- Al2PAs (R3m), +2.4% biaxial strain in the (0001) plane: GW (G0W0@PBE) calculated band gap 2.00 eV
- rhombohedral KLiTa2O6 (R3, rhombohedral): PBE0@PBE calculated band gap 5.15 eV
- rhombohedral HfTi2Nb2N5 (R3m, rhombohedral), uniaxial strain ε = -2% along [0001]: DFT-PBE calculated band gap 0.00 eV
- tetragonal ordered MgS0.5Se0.5 (P-4m2, tetragonal), +1% equibiaxial strain in (001): DFT (LDA) calculated band gap 2.63 eV